First-principles data

Calculations on melilite-type Ba2MnSi2O7 with r2SCAN+U yield a Ba RMS displacement per axis at 298 K of 0.089 Å, a Mn RMS displacement per axis at 298 K of 0.087 Å, a Si RMS displacement per axis at 298 K of 0.075 Å and an O RMS displacement per axis at 298 K of 0.100 Å. Calculations on 6H-perovskite Ba3NiIr2O9 with r2SCAN+U yield a Ba RMS displacement per axis at 298 K of 0.087 Å, a Ni RMS displacement per axis at 298 K of 0.071 Å, an Ir RMS displacement per axis at 298 K of 0.062 Å and an O RMS displacement per axis at 298 K of 0.096 Å.